DFT results

Ge2BiAsTe5 (Cm) was studied in MACE-MPA-0 (machine-learned potential) (remark: without LO-TO splitting), where its highest optical phonon frequency at Γ equals 173 cm^-1.

MgZn5S3Se3 (P3m1) (+1.2% biaxial strain in the (0001) plane) was studied in r2SCAN, where its lowest q = 0 optical phonon frequency ν_opt (minus sign if imaginary) equals 33.55 cm^-1, its ε∞ (isotropic average) equals 5.512, its polarization-averaged long-wavelength refractive index equals 2.348 and its ne − no equals -0.029.

Within AM05, MoNi6Zn (P4/mmm) (remark: doubtful: the average over energy may be far from the value at the Fermi level itself, and can even change the other way) is found to have an average DOS within approximately ±0.2 eV of the Fermi level of 0.394 states/eV per atom.

RuNiCuAl3 (Amm2) was studied in PBEsol, where its longitudinal sound velocity vl (polycrystalline) equals 6.143 km s⁻¹, its shear sound speed (polycrystalline) equals 3.251 km s⁻¹ and its Debye temperature ΘD from the average sound velocity equals 460.2 K.

Within PBEsol+DMFT, SrNbO2 (R-3m) is found to have a calculated energy band gap of 0.0 eV.

MoRh5 (P-62m) (on the lattice of MoPd5) was studied in r2SCAN, where its ρph(300 K) in the ab plane equals 28.31 μΩ cm, its phonon contribution to the c-axis resistivity at 300 K equals 17.46 μΩ cm, its e-ph coupling constant equals 0.470 and its electron mean free path at 300 K equals 4.056 nm.

Zr3C2Si (P63/mmc) was studied in r2SCAN+SOC, where its average DOS within approximately ±0.4 eV of the Fermi level equals 0.276 states/eV per atom.

BaMg2H6 (P4/mmm) was studied in PBEsol (remark: doubtful), where its directionally averaged hole effective mass (harmonic mean) equals 0.626 mₑ.

Within PBEsol, TaNb2Au6Ga3 (Cmmm) is found to have a formation energy of -0.1 eV per atom.

Zr2Sb (I4/mmm) was studied in HSE06, where its average DOS within approximately ±0.4 eV of the Fermi level equals 0.528 states/eV per atom.

Au3Cu (Pm-3m) (+1.2% shear strain between [110] and [001]) was studied in EAM (force field), where its total energy per atom referenced to zero strain equals 0.345 meV atom⁻¹ and its shear stress τ equals 0.601 GPa.

La3In2 (Immm) (-3.6% biaxial strain in the (010) plane) was studied in HSEsol+SOC, where its V/N equals 30 Å^3/atom.

Ca2O5I (C2) was studied in RPA@r2SCAN, where its formation energy equals -1.8 eV per atom.

RbGeO6I (P312) was studied in MS0, where its formation energy equals -1.2 eV per atom.

Within HSE06, CsNa2P (Pmmn) (remark: without LO-TO splitting) is found to have a highest optical phonon frequency at Γ of 229 cm^-1.

BaCdO2 (R-3m) was studied in PBEsol, where its directionally averaged hole effective mass (harmonic mean) equals 0.890 mₑ, its Hill shear modulus equals 16.24 GPa, its Hill-averaged Young's modulus equals 46.24 GPa, its c11 equals 131.6 GPa and its c12 equals 101.2 GPa.